Simulation summary

* baddeleyite-type hafnium oxide, chromium in an interstitial position: HSE (remark: a lower state may be missing; less sure for a partly filled d or f shell; a charge may not be stable; the host's gap may be too narrow; this method missed its lab check) (0/+) thermodynamic transition level above the valence band edge 5.11 eV, (0/+) thermodynamic transition level below the conduction band edge 0.57 eV, (−/0) thermodynamic transition level above the valence band edge 5.35 eV, (−/0) thermodynamic transition level below the conduction band edge 0.33 eV
* O-vacancy defect in a-In-Ga-Zn-O of metal composition In:Ga:Zn = 2:1:3 (atomic), average over sites: DD-PBE0 (remark: a learned potential made the glass; may be too deep; leaves out levels buried in the valence band, so may be too shallow; some of its traps are shallow in r2SCAN, and may ionise in a larger cell) filled Kohn-Sham defect level relative to the conduction band minimum, charge 0 -1.75 eV
* gas-phase reaction Co(EtCp)2 → Co(EtCp) + EtCp: PBE0-D3(BJ) (remark: not checked against measurements; a ground state's spin is unsure) 298 K enthalpy of reaction 348.1 kJ mol⁻¹, entropy of reaction at 298 K and 1 bar 223 J/(mol K)
* thermal ALD of Ru on Ru(0001) from RuCl4, then Al(CH3)3, doses: 10 Pa for 2 s then 100 Pa for 10 s, with 5 s purges: a mean-field microkinetic model on r2SCAN+rVV10//rev-vdW-DF2 (worse than guessing on published processes) (remark: this model missed its lab check; the precursor may be bound too weakly, as this method favours another spin; no growth of Ru, with solid C favoured; that may be false, as this functional puts deposition too far uphill) net Ru loading per cycle at T = 100 °C 0.00 atoms/nm², net Ru loading per cycle at T = 200 °C 0.00 atoms/nm², net Ru loading per cycle at T = 300 °C 0.00 atoms/nm²
* clean tungsten (110) surface, tetrakis(ethylmethylamido)hafnium adsorbed on a full inhibitor layer of 3-hexyne (bound by hexyne → C6H9* + ½ H2; 3.4 per nm²), supercell area of 1.48 nm²: r2SCAN+rVV10 (remark: not checked against measurements) energy of molecular adsorption, with negative values meaning bound -0.85 eV
* gas-phase dissociative electron attachment e⁻ + ZnEt2(OMe2) → ZnEt(OMe2)⁻ (as loosely held pieces) + C2H5: B2GP-PLYP-D3(BJ)//ωB97X-D3(BJ) (remark: not checked against measurements) Eth (thermochemical, 0 K) 2.13 eV
* Mo(CH2CCH2) adsorbed on Mo(111): rev-vdW-DF2 sum of net atomic Bader charges over the adsorbate -0.74 e, adsorption-induced work function shift Δφ for a surface area of 1.2 nm² per adsorbate -0.16 eV, maximum harmonic vibrational wavenumber of the adsorbate 2955 cm⁻¹
* tetragonal diplatinum silicide, (111)-oriented single crystal, current direction [1-10], completely diffuse boundary scattering at the surfaces: r2SCAN + a Boltzmann size-effect model (remark: not checked against measurements; its bulk resistivity comes from a calculation that missed its lab check) resistivity at 295 K for a film thickness of 5 nm 21.6 micro-ohm cm, resistivity at 295 K for a film thickness of 10 nm 13.8 micro-ohm cm, resistivity at 295 K for a film thickness of 20 nm 9.51 micro-ohm cm